Calculated properties

## amorphous InGaZnO4 of low density (4.75 g/cm³), 9 non-hydroxyl O atoms (those within 4 Å of the defect) at interstitial H (charge -1; as a hydroxyl; nearest metals Zn at 2.4 Å, In at 2.6 Å, In at 2.6 Å, In at 2.9 Å and Zn at 3.2 Å)
DFT (r2SCAN) results
remark: not checked against measurements; a learned potential made the glass; it may ionize in a larger cell; metals trap two of the electrons, and in HSE06 such forms are almost never as stable as charge +1; without the cell's charged background, about 0.2 eV higher per unit of positive charge
average initial-state O 1s core-level binding energy shift relative to the same atoms in the defect-free structure: -0.08 eV